{"formula": "Tb2PbN", "sg": "P63/mmc", "xc": "r2SCAN", "phonon-limited resistivity at 300 K [μΩ cm]": 26.8}
{"formula": "Sc₅As₂Se₄", "sg": "C2/m", "xc": "r2SCAN", "phonon-limited resistivity at 300 K [μΩ cm]": 28.5}
{"formula": "SnNiSc", "sg": "Pnma", "xc": "r2SCAN", "phonon-limited resistivity at 300 K [μΩ cm]": 31.9}
{"formula": "NiSrGe", "sg": "Pnma", "xc": "r2SCAN", "phonon-limited resistivity at 300 K [μΩ cm]": 60.3}
{"formula": "η2-AlCu", "sg": "C2/m", "xc": "r2SCAN", "phonon-limited resistivity at 300 K [μΩ cm]": 4.8, "observed": "resistivity = 11.4 μΩ cm"}
{"formula": "Tb₅Te₆", "sg": "C2/m", "xc": "r2SCAN", "phonon-limited resistivity at 300 K [μΩ cm]": 42.2}
{"formula": "Hf₃LiTe₆", "sg": "P-3m1", "xc": "PBEsol", "phonon-limited resistivity at 300 K [μΩ cm]": 77.7}
{"formula": "TmRu2Ge2", "sg": "I4/mmm", "xc": "r2SCAN", "phonon-limited resistivity at 300 K [μΩ cm]": 23.7}
{"formula": "Ti2AlN", "sg": "P63/mmc", "xc": "r2SCAN", "phonon-limited resistivity at 300 K [μΩ cm]": 17.9, "observed": "resistivity = 25 μΩ cm (ceramic)"}
{"formula": "Nb₂Zr₃Ge₃", "sg": "P6₃/mcm", "xc": "r2SCAN", "phonon-limited resistivity at 300 K [μΩ cm]": 61.7}
{"formula": "Cu₃Ba₃Si₂", "sg": "R-3m", "xc": "PBEsol", "phonon-limited resistivity at 300 K [μΩ cm]": 65.3}
{"formula": "Pt₄CaSi₂", "sg": "P4₂/mnm", "xc": "r2SCAN", "phonon-limited resistivity at 300 K [μΩ cm]": 31.0}
{"formula": "ZnCu₃Mg₂", "sg": "P6₃/mmc", "xc": "r2SCAN", "phonon-limited resistivity at 300 K [μΩ cm]": 8.4}
{"formula": "Zr₂Ge", "sg": "I4/mcm", "xc": "r2SCAN", "phonon-limited resistivity at 300 K [μΩ cm]": 21.4}
{"formula": "YTh3", "sg": "Pm-3m", "xc": "PBEsol", "phonon-limited resistivity at 300 K [μΩ cm]": 32.8}
{"formula": "Ga₃MgPr", "sg": "Cmcm", "xc": "r2SCAN", "phonon-limited resistivity at 300 K [μΩ cm]": 38.8}
{"formula": "La₄CO₃", "sg": "Cmmm", "xc": "r2SCAN", "phonon-limited resistivity at 300 K [μΩ cm]": 26.6}
{"formula": "Zr6N", "sg": "P-31m", "xc": "r2SCAN", "phonon-limited resistivity at 300 K [μΩ cm]": 89.9}
{"formula": "PtTe", "sg": "R-3m", "xc": "r2SCAN", "phonon-limited resistivity at 300 K [μΩ cm]": 13.2}
{"formula": "Nb₂C (niobium subcarbide)", "sg": "P-3m1", "xc": "r2SCAN", "phonon-limited resistivity at 300 K [μΩ cm]": 23.3, "observed": "Nb2C (hcp, P63/mmc): resistivity = 65 μΩ cm (298 K)"}
{"formula": "B2 CdSc", "sg": "Pm-3m", "xc": "r2SCAN", "phonon-limited resistivity at 300 K [μΩ cm]": 18.3}
{"formula": "PdMgCa", "sg": "Pnma", "xc": "r2SCAN", "phonon-limited resistivity at 300 K [μΩ cm]": 9.8}
{"formula": "ordered YSe₀.₈S₀.₂", "sg": "R-3m", "xc": "PBEsol", "phonon-limited resistivity at 300 K [μΩ cm]": 34.9}
{"formula": "Ir₂MgSc₃", "sg": "P4/mmm", "xc": "r2SCAN", "phonon-limited resistivity at 300 K [μΩ cm]": 17.0}